Simulation summary

cubic ZrN, missing N atom (v(N)) by DFT (PBEsol) (remark: not checked against measurements) → change in defect formation energy at -1.5% volumetric strain under hydrostatic deformation 3 meV, change in defect formation energy at +1.5% volumetric strain under hydrostatic deformation -10 meV, change in defect formation energy at -2% biaxial strain in the (001) plane -47 meV, change in defect formation energy at +2% biaxial strain in the (001) plane -62 meV, change in defect formation energy at -1% strain under uniaxial stress along [100] -5 meV, change in defect formation energy at +1% strain under uniaxial stress along [100] -11 meV
InGaZnO4 (space group P2/m), interstitial H next to interstitial O, with its cations ordered, in its lowest form at each charge by hybrid DFT (HSE06) (remark: not checked against measurements) → variation in defect formation energy with Fermi level at the top of the valence band, charge state +1, isotropic volume change of -1.5% 258 meV, variation in defect formation energy with Fermi level at the top of the valence band, charge state +1, isotropic volume change of +1.5% -250 meV, change in defect formation energy at -2% biaxial strain in the (001) plane for charge state +1, with the Fermi level at the VBM 11 meV, change in defect formation energy at +2% biaxial strain in the (001) plane for charge state +1, with the Fermi level at the VBM 22 meV, strain-induced shift in formation energy for charge state q = +1 with E_F at the valence band maximum, uniaxial stress along [100], ε = -1% 39 meV, strain-induced shift in formation energy for charge state q = +1 with E_F at the valence band maximum, uniaxial stress along [100], ε = +1% -38 meV
quartz (SiO2) (space group P3_221, No. 154), Sb on the Si site (Sb(Si)), most stable geometry for each charge state by hybrid DFT (HSE06) (remark: the supercell may bias an open shell's anisotropy; not checked against measurements) → hydrostatic strain-induced shift in formation energy for charge state q = 0 at ΔV/V = -1.5% 50 meV, hydrostatic strain-induced shift in formation energy for charge state q = 0 at ΔV/V = +1.5% -47 meV, E_form(ε_biax = -2%) − E_form(ε_biax = 0), (001) plane, q = 0 69 meV, strain-induced shift in formation energy for the lowest-energy defect orientation, uniaxial stress along [100], -1% strain, q = 0 4 meV, strain-induced shift in formation energy for the lowest-energy defect orientation, uniaxial stress along [100], +1% strain, q = 0 -22 meV
BN (space group F-43m), copper substitutional on boron, ground-state structure at each charge state q by hybrid DFT (HSE06) (remark: not checked against measurements) → hydrostatic strain-induced shift in formation energy for charge state q = 0 at ΔV/V = -1.5% 333 meV, hydrostatic strain-induced shift in formation energy for charge state q = 0 at ΔV/V = +1.5% -325 meV, change in defect formation energy at -2% biaxial strain in the (001) plane, most favorable orientation, charge state 0 547 meV, change in defect formation energy at +2% biaxial strain in the (001) plane, most favorable orientation, charge state 0 -770 meV, strain-induced shift in formation energy for the lowest-energy defect orientation, uniaxial stress along [110], -1% strain, q = 0 137 meV, strain-induced shift in formation energy for the lowest-energy defect orientation, uniaxial stress along [110], +1% strain, q = 0 -253 meV
epsilon-CoSi, Sn on the Si site (Sn(Si)) by DFT (PBEsol) (remark: not checked against measurements) → change in defect formation energy at -1.5% volumetric strain under hydrostatic deformation 220 meV, change in defect formation energy at +1.5% volumetric strain under hydrostatic deformation -212 meV, change in defect formation energy at -2% biaxial strain in the (001) plane 375 meV, change in defect formation energy at +2% biaxial strain in the (001) plane -329 meV, change in defect formation energy at -1% strain under uniaxial stress along [100] 65 meV, change in defect formation energy at +1% strain under uniaxial stress along [100] -61 meV
cassiterite (SnO2), Al-F pair (Al(Sn)–F(O)), most stable geometry for each charge state by hybrid DFT (HSE06) (remark: the supercell may bias an open shell's anisotropy; not checked against measurements) → variation in defect formation energy with Fermi level at the top of the valence band, charge state +1, isotropic volume change of -1.5% -120 meV, variation in defect formation energy with Fermi level at the top of the valence band, charge state +1, isotropic volume change of +1.5% 107 meV, change in defect formation energy at -2% biaxial strain in the (001) plane for charge state +1, with the Fermi level at the VBM -180 meV, change in defect formation energy at +2% biaxial strain in the (001) plane for charge state +1, with the Fermi level at the VBM 91 meV, strain-induced shift in formation energy for charge state q = +1 with E_F at the valence band maximum, uniaxial stress along [100], ε = -1% -18 meV, strain-induced shift in formation energy for charge state q = +1 with E_F at the valence band maximum, uniaxial stress along [100], ε = +1% 11 meV
beta-Ga2O3, Ti-O pair (Ti(Ga)–O(i)), most stable geometry for each charge state by hybrid DFT (HSE06) (remark: not checked against measurements) → variation in defect formation energy with Fermi level at the top of the valence band, charge state +1, isotropic volume change of -1.5% 136 meV, variation in defect formation energy with Fermi level at the top of the valence band, charge state +1, isotropic volume change of +1.5% -134 meV, change in defect formation energy at -2% biaxial strain in the (001) plane for charge state +1, with the Fermi level at the VBM 226 meV, strain-induced shift in formation energy for charge state q = +1 with E_F at the valence band maximum, uniaxial stress along [100], ε = -1% 3 meV, strain-induced shift in formation energy for charge state q = +1 with E_F at the valence band maximum, uniaxial stress along [100], ε = +1% -5 meV
wurtzite AlN, Hg on the Al site (Hg(Al)), most stable geometry for each charge state by hybrid DFT (HSE06) (remark: not checked against measurements) → variation in defect formation energy with Fermi level at the top of the valence band, charge state +1, isotropic volume change of -1.5% 224 meV, variation in defect formation energy with Fermi level at the top of the valence band, charge state +1, isotropic volume change of +1.5% -219 meV, change in defect formation energy at -2% biaxial strain in the (001) plane for charge state +1, with the Fermi level at the VBM 283 meV, change in defect formation energy at +2% biaxial strain in the (001) plane for charge state +1, with the Fermi level at the VBM -287 meV, strain-induced shift in formation energy for the lowest-energy defect orientation, uniaxial stress along [100], -1% strain, q = +1, E_F = E_VBM 14 meV, strain-induced shift in formation energy for the lowest-energy defect orientation, uniaxial stress along [100], +1% strain, q = +1, E_F = E_VBM -97 meV
face-centered cubic Rh, substitutional Ir atom (Ir(Rh)) by DFT (PBEsol) (remark: this method missed its lab check) → change in defect formation energy at -1.5% volumetric strain under hydrostatic deformation 16 meV, change in defect formation energy at +1.5% volumetric strain under hydrostatic deformation -13 meV, change in defect formation energy at -2% biaxial strain in the (111) plane 39 meV, change in defect formation energy at +2% biaxial strain in the (111) plane -18 meV, change in defect formation energy at -1% strain under uniaxial stress along [100] 4 meV, change in defect formation energy at +1% strain under uniaxial stress along [100] -3 meV
diamond cubic Si (space group Fd-3m, No. 227), Zn-Cu pair (Zn(Si)–Cu(i)), most stable geometry for each charge state by hybrid DFT (HSE06) → variation in defect formation energy with Fermi level at the top of the valence band, charge state -1, isotropic volume change of -1.5% 70 meV, variation in defect formation energy with Fermi level at the top of the valence band, charge state -1, isotropic volume change of +1.5% -70 meV, ΔE_f at -2% biaxial strain in the (001) plane, lowest-energy defect orientation, q = -1, E_F = E_VBM 10 meV, ΔE_f at +2% biaxial strain in the (001) plane, lowest-energy defect orientation, q = -1, E_F = E_VBM -302 meV, strain-induced shift in formation energy for the lowest-energy defect orientation, uniaxial stress along [110], -1% strain, q = -1, E_F = E_VBM -59 meV, strain-induced shift in formation energy for the lowest-energy defect orientation, uniaxial stress along [110], +1% strain, q = -1, E_F = E_VBM -79 meV
fcc Co, substitutional Mn atom (Mn(Co)) by RPBE (remark: this method missed its lab check) → change in defect formation energy at -1.5% volumetric strain under hydrostatic deformation 45 meV, change in defect formation energy at +1.5% volumetric strain under hydrostatic deformation -45 meV, change in defect formation energy at -2% biaxial strain in the (111) plane 87 meV, change in defect formation energy at +2% biaxial strain in the (111) plane -89 meV, change in defect formation energy at -1% strain under uniaxial stress along [100] 7 meV, change in defect formation energy at +1% strain under uniaxial stress along [100] -9 meV
cubic BAs (space group F-43m), vacancy of B, in its lowest form at each charge by hybrid DFT (HSE06) (remark: the spin is unsure; not checked against measurements) → variation in defect formation energy with Fermi level at the top of the valence band, charge state -1, isotropic volume change of -1.5% -30 meV, variation in defect formation energy with Fermi level at the top of the valence band, charge state -1, isotropic volume change of +1.5% 19 meV, ΔE_f at -2% biaxial strain in the (001) plane, lowest-energy defect orientation, q = -1, E_F = E_VBM -418 meV, ΔE_f at +2% biaxial strain in the (001) plane, lowest-energy defect orientation, q = -1, E_F = E_VBM -278 meV, strain-induced shift in formation energy for the lowest-energy defect orientation, uniaxial stress along [110], -1% strain, q = -1, E_F = E_VBM -138 meV, strain-induced shift in formation energy for the lowest-energy defect orientation, uniaxial stress along [110], +1% strain, q = -1, E_F = E_VBM -79 meV